First-principles data

Calculations on the (110) surface of AlN (space group F-43m) (9.3 Å film) with r2SCAN+D3(BJ) yield an electron affinity (EA) of 2.69 eV. In experiments on AlN (phase not stated), the electron affinity is 1.9 eV (clean surface, approximate).
With r²SCAN, we obtain for a sheet of W4Te3Se5 (remark: doubtful) an electron affinity (EA) of 3.33 eV.
Calculations on the (010) surface of Al3AsSb2 (space group Imm2) (6.3 Å film) with LDA yield an electron affinity (EA) of 5.23 eV.
With RPBE, we obtain for the (100) facet of Al3P2As (space group Pmn2_1) (5.9 Å thick film) an electron affinity (EA) of 5.02 eV.
Calculations on the (001) facet of lacunar spinel V4GaS8 (space group F-43m) (4.8 Å thick film) with PBEsol yield an electron affinity (EA) of 5.20 eV.
With AM05, we obtain for the (11-20) facet of GeSi5 (space group P3m1) (7.8-Å-thick slab passivated with hydrogen) an electron affinity (EA) of 3.45 eV.
Calculations on a sheet of Re3S4Cl (space group P-1) (2 layers) with PBE+D3(BJ) yield an electron affinity (EA) of 5.31 eV.
Calculations on the (010) facet of Sr2CN2Cl2 (space group C2/m) (10.6 Å thick film) with r2SCAN+D4 yield an electron affinity (EA) of 1.07 eV.
With HSE06@PBE, we obtain for the (11-20) facet of Li2TaNbO6 (space group R-3) (5.2 Å thick film) (remark: doubtful: the cells may differ in a second way, such as a distortion that only some of them made, so their differences needn't come from the stated change) an electron affinity (EA) of 2.29 eV.
Calculations on the (11-20) facet of In2PAs (space group P3m1) (8.6 Å thick film) with PBE yield an electron affinity (EA) of 4.02 eV.
Calculations on a two-dimensional crystal of PbZnSe2 (space group R3m) (2L) with PBE+D3(BJ) yield an electron affinity (EA) of 4.70 eV.
With LDA, we obtain for the (010) facet of scotlandite (PbSO3) (10.8 Å thick film) an electron affinity (EA) of 3.20 eV.